r2SCAN ΔSCF on HSE06 geometries predicts that a Si atom (bonded to 1 H at 1.47 Å, 2 O at 1.62 to 1.63 Å and 1 Si at 2.33 Å; 1.4 Å into the amorphous SiO2 from the interface) in a stack of SiO2 on Si0.75Ge0.25(110) strained to Si (remark: atoms' shifts narrowly missed their lab check; one small model of the interface; the frozen core made Si's shifts 12% too large in test molecules; includes this model's interface dipole) has a Si 2p binding energy shift relative to the average inside the Si0.75Ge0.25 layer of 1.97 eV.